First-principles data

GaAl<sub>3</sub>As<sub>3</sub>Sb in Cm, monoclinic was studied in DFT (LDA), where its lattice constant a equals 13.49 Å, its lattice constant b equals 4.071 Å, its lattice constant c equals 7.046 Å, its density equals 4.335 g/cm³, its mean distance to the nearest neighbour equals 2.458 Å and its β of the conventional cell equals 100.1 °.